DFT results

According to r2SCAN+rVV10, Ag3AsF8 in C222 has a number of 2p electrons per fluorine atom in filled states of 5.6 and a centre of gravity of the occupied F 2p states with respect to the top of the valence band of -4.72 eV.
According to DFT-r2SCAN, Al3MnRh4 in Pmmm has a number of 3d electrons per manganese atom in filled states of 5.5, a band center ε_3d − E_F of occupied Mn states of -2.93 eV, a number of 4d electrons per rhodium atom in filled states of 8.5, a band center ε_4d − E_F of occupied Rh states of -3.07 eV, a number of 3p electrons per aluminum atom in filled states of 2.1 and a band center ε_3p − E_F of occupied Al states of -4.30 eV.
According to DFT-r2SCAN, CuGe2IrY in I-4m2 has a number of 4s electrons per germanium atom in filled states of 1.3, a band center ε_4s − E_F of occupied Ge states of -9.74 eV, a number of 4p electrons per germanium atom in filled states of 3.0 and a band center ε_4p − E_F of occupied Ge states of -4.02 eV.
At the DFT-r2SCAN level, Ni19Si12 in C2 shows a number of 3d electrons per nickel atom in filled states of 8.9, a band center ε_3d − E_F of occupied Ni states of -2.58 eV, a number of 3p electrons per silicon atom in filled states of 3.0 and a band center ε_3p − E_F of occupied Si states of -4.66 eV.
According to DFT-r2SCAN, CoPd in R-3m has a number of 3d electrons per cobalt atom in filled states of 7.7, a band center ε_3d − E_F of occupied Co states of -2.65 eV, a number of 4d electrons per palladium atom in filled states of 9.3 and a band center ε_4d − E_F of occupied Pd states of -3.40 eV.
At the DFT-r2SCAN level, Ag2CeLaO2Se2 in P4mm shows a number of 4p electrons per selenium atom in filled states of 4.8 and a centre of gravity of the occupied Se 4p states with respect to the top of the valence band of -3.86 eV.
At the DFT-r2SCAN level, B4Ru4Sm in I41/acd shows a number of 5d electrons per samarium atom in filled states of 2.1, a band center ε_5d − E_F of occupied Sm states of -2.94 eV, a number of 4d electrons per ruthenium atom in filled states of 7.2, a band center ε_4d − E_F of occupied Ru states of -2.77 eV, a number of 2p electrons per boron atom in filled states of 2.4 and a band center ε_2p − E_F of occupied B states of -4.13 eV.
At the DFT-r2SCAN level, ScTiRuRh in P4mm shows a number of 3d electrons per scandium atom in filled states of 1.8, a band center ε_3d − E_F of occupied Sc states of -2.63 eV, a number of 3d electrons per titanium atom in filled states of 2.7, a band center ε_3d − E_F of occupied Ti states of -2.83 eV, a number of 4d electrons per ruthenium atom in filled states of 7.4 and a band center ε_4d − E_F of occupied Ru states of -2.76 eV.
At the r2SCAN+rVV10 level, AuBr10Y6 in P-1 shows a number of 4d electrons per yttrium atom in filled states of 1.9, a band center ε_4d − E_F of occupied Y states of -3.72 eV, a number of 5d electrons per gold atom in filled states of 9.3, a band center ε_5d − E_F of occupied Au states of -6.05 eV, a number of 4p electrons per bromine atom in filled states of 5.4 and a band center ε_4p − E_F of occupied Br states of -5.89 eV.
According to DFT-r2SCAN, Co2CrNi in P4/mmm has a number of 3d electrons per chromium atom in filled states of 5.0, a band center ε_3d − E_F of occupied Cr states of -2.88 eV, a number of 3d electrons per cobalt atom in filled states of 7.8, a band center ε_3d − E_F of occupied Co states of -2.75 eV, a number of 3d electrons per nickel atom in filled states of 8.8 and a band center ε_3d − E_F of occupied Ni states of -2.51 eV.
At the r2SCAN+U+rVV10 level, Cu2PtF6 in C2/c shows a number of 3d electrons per copper atom in filled states of 9.2, a band center ε_3d − E_F of occupied Cu states of -4.60 eV, a number of 5d electrons per platinum atom in filled states of 8.1, a band center ε_5d − E_F of occupied Pt states of -3.72 eV, a number of 2p electrons per fluorine atom in filled states of 5.6 and a band center ε_2p − E_F of occupied F states of -5.85 eV.
At the DFT-r2SCAN level, AuLa2Zn2 in C2/m shows a number of 3d electrons per zinc atom in filled states of 9.9 and a band center ε_3d − E_F of occupied Zn states of -7.36 eV.